[r2SCAN+rVV10] CsNpSeF2 (Cmcm): energy of formation = -2.93 eV/atom